orthorhombic InBr(010) on trigonal SiO2(01-11), fit 3 | r2SCAN+rVV10 | d_min (film–substrate): 2.15 Å